DFT results

The recoil ejection of TiO from the surface of TiN(100) with O on N sites, 2.8 per nm², starting from the bare surface (one trajectory at a recoil energy of 11.07 eV, collective outward-normal kick to TiO including bridging ligands, 3 Ti-N, 1 Ti-O and 4 O-Ti surface bonds, Ti 0.22 Å below the highest atom, 0.71 nm² cell, 0 K) was studied in r2SCAN molecular dynamics, where its TiO restoring force (t = 103.59 fs) equals 0.52 eV/Å and its TiO restoring force (t = 128.36 fs) equals 0.15 eV/Å.